First-principles data

We ran PET-MAD-S 1.6 (machine-learned potential) on the (11-20) surface of TiV3C2P2 [P3m1] (4.6 Å film) and found that its surface formation energy is 2.61 J/m².
When the monoclinic Au5Zn2Ga2 (110) surface [C2/m] (7.8-Å-thick slab) is calculated with HSE06 (remark: doubtful: it includes the strain energy of another functional's geometry), the surface formation energy is 0.51 J/m².